At the r²SCAN with a full core hole level, an O atom (neighbours Ga at 1.86 Å (which has 4 O), Ga at 1.88 Å (4 O), In at 2.08 Å (5 O); 1.87 Å from the defect) at an O vacancy (charge +2; the missing O was bonded to 3 In and 1 Ga; nearest metals Ga at 2.1 Å, In at 2.4 Å, In at 2.6 Å, Ga at 3.2 Å and In at 3.3 Å) in amorphous In-Ga oxide (In:Ga = 2:1) (1 eV broadening, energy scale calibrated to ZnO's measured peak) (remark: such values missed their lab check; a learned potential made the glass) shows an onset of the O K-edge absorption (where the cross-section reaches 0.25 Mb) of 532.46 eV, a centroid of the O K-edge absorption (over 528 to 548 eV) of 538.81 eV, a peak energy of the O K-edge absorption (1st of 2 peaks) of 534.8 eV and a peak energy of the O K-edge absorption (2nd of 2 peaks) of 546.3 eV.
According to LAK with a full core hole on r²SCAN geometries, an O atom (neighbours In at 2.09 Å (which has 5 O), In at 2.10 Å (5 O), Zn at 2.11 Å (5 O), In at 2.20 Å (5 O)) in a-In-Zn-O (cation ratio In:Zn = 2:1) (defect-free, quenched sample 3, 1 eV broadening, energy scale calibrated to ZnO's measured peak) (remark: such values missed their lab check; a learned potential made the glass) has an onset of the O K-edge absorption (where the cross-section reaches 0.25 Mb) of 531.57 eV, a centroid of the O K-edge absorption (over 528 to 548 eV) of 538.19 eV, a peak energy of the O K-edge absorption (1st of 3 peaks) of 533.9 eV, a peak energy of the O K-edge absorption (2nd of 3 peaks) of 536.3 eV and a peak energy of the O K-edge absorption (3rd of 3 peaks) of 541.8 eV.
At the LAK with a full core hole on r²SCAN geometries level, a hydroxyl's O at interstitial H (charge +1) in In-Ga-Zn oxide (amorphous, 10:1:1 metal atomic ratio) (remark: such values missed their lab check; a learned potential made the glass; some sites aren't minima in HSE06; some sites include a lasting rearrangement of the glass) shows an onset of the O K-edge absorption (where the cross-section reaches 0.25 Mb, with 1 eV broadening, calibrated to ZnO's measured peak, mean over the 13 sites where it's bonded to 3 In) of 533.30 eV, a centroid of the O K-edge absorption (over 528 to 548 eV, with 1 eV broadening, calibrated to ZnO's measured peak, mean over 28 sites) of 539.29 eV, a centroid of the O K-edge absorption (over 528 to 548 eV, with 1 eV broadening, calibrated to ZnO's measured peak, lowest of 28 sites) of 538.74 eV, a centroid of the O K-edge absorption (over 528 to 548 eV, with 1 eV broadening, calibrated to ZnO's measured peak, highest of 28 sites) of 539.98 eV, a scatter (1σ) of the centroid of the O K-edge absorption (over 28 sites) of 0.32 eV and a centroid of the O K-edge absorption (over 528 to 548 eV, with 1 eV broadening, calibrated to ZnO's measured peak, mean over the 6 sites where it's bonded to 2 In) of 539.19 eV.
At the r²SCAN with half a core hole level, an O atom (of a hydroxyl; neighbours Zn at 1.96 Å (which has 5 O), Zn at 2.11 Å (5 O), In at 2.26 Å (5 O); H at 0.974 Å; 0.97 Å from the defect) at interstitial H (charge +1; as a hydroxyl; nearest metals Zn at 2.3 Å, Zn at 2.4 Å, In at 2.5 Å, Ga at 2.7 Å and Ga at 3.4 Å) in amorphous InGaZnO₄ with a low mass density of 5.53 g cm⁻³ (1 eV broadening, energy scale calibrated to ZnO's measured peak) (remark: such values missed their lab check; a learned potential made the glass) shows an onset of the O K-edge absorption (where the cross-section reaches 0.25 Mb) of 533.86 eV, a centroid of the O K-edge absorption (over 528 to 548 eV) of 540.07 eV, a peak energy of the O K-edge absorption (1st of 2 peaks) of 537.4 eV and a peak energy of the O K-edge absorption (2nd of 2 peaks) of 539.5 eV.
According to r²SCAN with a full core hole, an O atom (neighbours Zn at 2.01 Å (which has 5 O), In at 2.10 Å (6 O), In at 2.10 Å (5 O), In at 2.27 Å (6 O)) in In-Ga-Zn oxide (amorphous, 5:1:3 metal atomic ratio) (defect-free, quenched sample 6, 1 eV broadening, energy scale calibrated to ZnO's measured peak) (remark: such values missed their lab check; a learned potential made the glass) has an onset of the O K-edge absorption (where the cross-section reaches 0.25 Mb) of 531.41 eV, a centroid of the O K-edge absorption (over 528 to 548 eV) of 538.79 eV, a peak energy of the O K-edge absorption (1st of 4 peaks) of 532.7 eV, a peak energy of the O K-edge absorption (2nd of 4 peaks) of 537.3 eV, a peak energy of the O K-edge absorption (3rd of 4 peaks) of 540.4 eV and a peak energy of the O K-edge absorption (4th of 4 peaks) of 543.7 eV.
At the r²SCAN with a full core hole level, an O atom (of a hydroxyl; neighbours In at 2.12 Å (which has 4 O), In at 2.32 Å (5 O), In at 2.60 Å (6 O); H at 0.973 Å; 0.97 Å from the defect) at interstitial H (charge +1; as a hydroxyl; nearest metals In at 2.5 Å, In at 2.7 Å, In at 2.8 Å, Zn at 2.9 Å and Zn at 3.1 Å) in In-Ga-Zn oxide (amorphous, 2:1:3 metal atomic ratio) (1 eV broadening, energy scale calibrated to ZnO's measured peak) (remark: such values missed their lab check; a learned potential made the glass) shows an onset of the O K-edge absorption (where the cross-section reaches 0.25 Mb) of 533.03 eV, a centroid of the O K-edge absorption (over 528 to 548 eV) of 538.88 eV, a peak energy of the O K-edge absorption (1st of 2 peaks) of 535.1 eV and a peak energy of the O K-edge absorption (2nd of 2 peaks) of 539.2 eV.
According to r²SCAN with a full core hole, an O atom (neighbours Zn at 1.97 Å (which has 4 O), Zn at 1.98 Å (4 O), In at 2.10 Å (6 O), In at 2.27 Å (6 O)) in a-In-Zn-O (cation ratio In:Zn = 1:2) (defect-free, quenched sample 5, 1 eV broadening, energy scale calibrated to ZnO's measured peak) (remark: such values missed their lab check; a learned potential made the glass) has an onset of the O K-edge absorption (where the cross-section reaches 0.25 Mb) of 532.05 eV, a centroid of the O K-edge absorption (over 528 to 548 eV) of 538.42 eV, a peak energy of the O K-edge absorption (1st of 4 peaks) of 533.6 eV, a peak energy of the O K-edge absorption (2nd of 4 peaks) of 536.9 eV, a peak energy of the O K-edge absorption (3rd of 4 peaks) of 538.3 eV and a peak energy of the O K-edge absorption (4th of 4 peaks) of 542.8 eV.
According to r²SCAN with half a core hole, an O atom (neighbours In at 2.14 Å (which has 4 O), In at 2.21 Å (6 O), In at 2.27 Å (5 O), In at 2.27 Å (6 O); 2.16 Å from the defect) at an O vacancy (charge +2; the missing O was bonded to 3 In and 1 Ga; nearest metals In at 2.1 Å, In at 2.2 Å, In at 2.6 Å, Ga at 2.6 Å and In at 3.6 Å) in a-In-Ga-O (cation ratio In:Ga = 3:1) (1 eV broadening, energy scale calibrated to ZnO's measured peak) (remark: such values missed their lab check; a learned potential made the glass) has an onset of the O K-edge absorption (where the cross-section reaches 0.25 Mb) of 531.72 eV, a centroid of the O K-edge absorption (over 528 to 548 eV) of 537.91 eV, a peak energy of the O K-edge absorption (1st of 2 peaks) of 533.8 eV and a peak energy of the O K-edge absorption (2nd of 2 peaks) of 536.8 eV.
According to r²SCAN with a full core hole, an O atom (neighbours Ga at 1.90 Å (which has 5 O), Zn at 1.99 Å (4 O), Zn at 2.08 Å (5 O), In at 2.48 Å (6 O)) in amorphous In-Ga-Zn oxide (In:Ga:Zn = 3:1:2) (defect-free, quenched sample 5, 1 eV broadening, energy scale calibrated to ZnO's measured peak) (remark: such values missed their lab check; a learned potential made the glass) has an onset of the O K-edge absorption (where the cross-section reaches 0.25 Mb) of 532.20 eV, a centroid of the O K-edge absorption (over 528 to 548 eV) of 538.61 eV, a peak energy of the O K-edge absorption (1st of 2 peaks) of 534.3 eV and a peak energy of the O K-edge absorption (2nd of 2 peaks) of 536.8 eV.
According to r²SCAN with half a core hole, an O atom (of a hydroxyl; neighbours Ga at 2.05 Å (which has 6 O), Ga at 2.12 Å (5 O), Ga at 2.19 Å (5 O); H at 0.979 Å; 0.98 Å from the defect) at interstitial H (charge +1; as a hydroxyl; nearest metals Ga at 2.5 Å, Ga at 2.5 Å, Ga at 2.6 Å, Ga at 2.8 Å and Ga at 2.8 Å) in amorphous Ga2O3 (1 eV broadening, energy scale calibrated to ZnO's measured peak) (remark: such values missed their lab check; a learned potential made the glass) has an onset of the O K-edge absorption (where the cross-section reaches 0.25 Mb) of 534.47 eV, a centroid of the O K-edge absorption (over 528 to 548 eV) of 540.22 eV, a peak energy of the O K-edge absorption (1st of 2 peaks) of 537.1 eV and a peak energy of the O K-edge absorption (2nd of 2 peaks) of 539.5 eV.
According to r²SCAN with a full core hole, an O atom (neighbours Zn at 1.96 Å (which has 3 O), Zn at 2.00 Å (4 O), In at 2.16 Å (5 O), In at 2.20 Å (4 O); 2.58 Å from the defect) at an O vacancy (charge 0; the missing O was bonded to 2 In and 1 Zn; nearest metals In at 1.8 Å, Zn at 2.0 Å, In at 2.1 Å, In at 3.5 Å and Ga at 3.5 Å) in amorphous In-Ga-Zn oxide (In:Ga:Zn = 4:2:3) (1 eV broadening, energy scale calibrated to ZnO's measured peak) (remark: such values missed their lab check; a learned potential made the glass) has an onset of the O K-edge absorption (where the cross-section reaches 0.25 Mb) of 531.68 eV, a centroid of the O K-edge absorption (over 528 to 548 eV) of 538.49 eV, a peak energy of the O K-edge absorption (1st of 3 peaks) of 533.4 eV, a peak energy of the O K-edge absorption (2nd of 3 peaks) of 535.9 eV and a peak energy of the O K-edge absorption (3rd of 3 peaks) of 546.9 eV.
At the r²SCAN with half a core hole level, an O atom (neighbours In at 2.01 Å (which has 6 O), In at 2.05 Å (6 O), In at 2.11 Å (6 O)) in amorphous In2O3 (defect-free, quenched sample 7, 1 eV broadening, energy scale calibrated to ZnO's measured peak) (remark: such values missed their lab check; a learned potential made the glass) shows an onset of the O K-edge absorption (where the cross-section reaches 0.25 Mb) of 531.32 eV, a centroid of the O K-edge absorption (over 528 to 548 eV) of 538.58 eV, a peak energy of the O K-edge absorption (1st of 2 peaks) of 533.9 eV and a peak energy of the O K-edge absorption (2nd of 2 peaks) of 539.6 eV.
According to r²SCAN with a full core hole, an O atom (neighbours Ga at 1.96 Å (which has 5 O), Zn at 1.98 Å (4 O), In at 2.07 Å (5 O), In at 2.48 Å (6 O)) in In-Ga-Zn oxide (amorphous, 2:3:1 metal atomic ratio) (defect-free, quenched sample 2, 1 eV broadening, energy scale calibrated to ZnO's measured peak) (remark: such values missed their lab check; a learned potential made the glass) has an onset of the O K-edge absorption (where the cross-section reaches 0.25 Mb) of 531.61 eV, a centroid of the O K-edge absorption (over 528 to 548 eV) of 538.77 eV, a peak energy of the O K-edge absorption (1st of 3 peaks) of 534.5 eV, a peak energy of the O K-edge absorption (2nd of 3 peaks) of 538.3 eV and a peak energy of the O K-edge absorption (3rd of 3 peaks) of 546.0 eV.
At the r²SCAN with half a core hole level, an O atom (neighbours Ga at 1.86 Å (which has 4 O), Ga at 1.92 Å (4 O), Ga at 1.95 Å (3 O); 2.98 Å from the defect) at an O vacancy (charge 0; the missing O was bonded to 2 Ga and 1 Zn; nearest metals Ga at 1.6 Å, Ga at 1.7 Å, Zn at 1.8 Å, Ga at 3.7 Å and Zn at 3.9 Å) in In-Ga-Zn oxide (amorphous, 1:3:2 metal atomic ratio) (1 eV broadening, energy scale calibrated to ZnO's measured peak) (remark: such values missed their lab check; a learned potential made the glass) shows an onset of the O K-edge absorption (where the cross-section reaches 0.25 Mb) of 532.40 eV, a centroid of the O K-edge absorption (over 528 to 548 eV) of 539.18 eV, a peak energy of the O K-edge absorption (1st of 3 peaks) of 535.6 eV, a peak energy of the O K-edge absorption (2nd of 3 peaks) of 538.6 eV and a peak energy of the O K-edge absorption (3rd of 3 peaks) of 546.9 eV.
At the r²SCAN with half a core hole level, an O atom (neighbours Ga at 1.83 Å (which has 4 O), Ga at 1.92 Å (5 O), Ga at 1.98 Å (5 O)) in In-Ga-Zn oxide (amorphous, 1:4:1 metal atomic ratio) (defect-free, quenched sample 1, 1 eV broadening, energy scale calibrated to ZnO's measured peak) (remark: such values missed their lab check; a learned potential made the glass) shows an onset of the O K-edge absorption (where the cross-section reaches 0.25 Mb) of 532.47 eV, a centroid of the O K-edge absorption (over 528 to 548 eV) of 539.51 eV, a peak energy of the O K-edge absorption (1st of 4 peaks) of 536.2 eV, a peak energy of the O K-edge absorption (2nd of 4 peaks) of 539.0 eV, a peak energy of the O K-edge absorption (3rd of 4 peaks) of 542.1 eV and a peak energy of the O K-edge absorption (4th of 4 peaks) of 545.8 eV.
At the r²SCAN with a full core hole level, an O atom (neighbours Ga at 1.82 Å (which has 4 O), Zn at 2.08 Å (4 O), Zn at 2.09 Å (4 O), In at 2.26 Å (4 O); 2.1 Å from the defect) at an O vacancy (charge 0; the missing O was bonded to 1 In and 2 Ga; nearest metals In at 1.6 Å, Ga at 1.7 Å, Ga at 2.2 Å, Zn at 3.4 Å and Zn at 3.5 Å) in amorphous In-Ga-Zn oxide (In:Ga:Zn = 2:1:1) (1 eV broadening, energy scale calibrated to ZnO's measured peak) (remark: such values missed their lab check; a learned potential made the glass) shows an onset of the O K-edge absorption (where the cross-section reaches 0.25 Mb) of 531.89 eV, a centroid of the O K-edge absorption (over 528 to 548 eV) of 538.83 eV, a peak energy of the O K-edge absorption (1st of 4 peaks) of 533.8 eV, a peak energy of the O K-edge absorption (2nd of 4 peaks) of 538.1 eV, a peak energy of the O K-edge absorption (3rd of 4 peaks) of 542.7 eV and a peak energy of the O K-edge absorption (4th of 4 peaks) of 546.7 eV.